DFT results

PBE0-D3(BJ) on r2SCAN+rVV10 geometries gives the reaction Sn-O + H2 → Sn-H + H-O of one molecule with one Sn-O bond in amorphous ZnSnO3 (at one 2 Å bond picked as typical, with the attacked Sn bonded to 5 O, and the leaving O to 2 Sn and 1 Zn at angles of 126° and 132° to the bond) (remark: barely checked against measurements; a learned potential made the glass; probably about 0.2 eV too low, to judge by coupled cluster on molecules; the search is unsure in glasses with a metal; reducing the cations instead may be far more favourable; the attacked bond doesn't fully break) a barrier height ΔE‡ relative to the infinitely separated molecule and glass of 1.49 eV and an activation energy relative to the molecule's lowest-energy state next to the bond of 1.19 eV.

r2SCAN+rVV10 gives the etch step (*NH)SiF(CH3)2 + HF(g) + NH3(g) → *NH2 + NH3(g) + SiF2(CH3)2(g) (HF breaking the last Si-N back bond, with NH3 as the proton's relay) on α-cristobalite SiO2(101) with 4.9 single silanols per nm² (1.63 nm² cell) (remark: this method missed its lab check on barriers; a higher saddle may lie on the way) a transition-state energy minus the sum of the isolated reactant energies of -1.05 eV and a reverse barrier from the adsorbed products of 0.32 eV.